Simulation summary

SiC (P63mc), Ni on Si's site at the C core of the basal 90° Shockley partial, 4H polytype, Burgers vector 1/3⟨1-100⟩, line along ⟨11-20⟩, glide plane (0001), core structure: glide set, with the single-period reconstruction, one defect per 12.3 Å of line; r²SCAN (remark: this method missed its lab check in Si); E_b to the dislocation (E_b > 0 attractive), E_F at midgap, q_core = 0, q_bulk = -1 0.86 eV; defect–dislocation interaction energy at defect charge q = +1, with attraction counted as positive 1.54 eV; defect–dislocation interaction energy at defect charge q = 0, with attraction counted as positive 1.40 eV; defect–dislocation interaction energy at defect charge q = -1, with attraction counted as positive 0.67 eV; defect–dislocation interaction energy at defect charge q = -2, with attraction counted as positive 0.76 eV
W (Im-3m), Zr migration by the vacancy mechanism, path: the lowest for long-range travel, on W's site, paired with a vacancy of W; GGA-PBEsol (remark: this method missed its lab check); ΔP_min, lowest principal value of the transition-state elastic dipole tensor less the orientational average of the ground-state one (P > 0 for expansion) -4.4 eV; intermediate principal value of the saddle-point elastic dipole tensor relative to the orientation-averaged ground state (positive = expansive) 3.1 eV; largest principal value of the saddle-point elastic dipole tensor relative to the orientationally averaged ground-state dipole tensor (positive for lattice expansion) 5.0 eV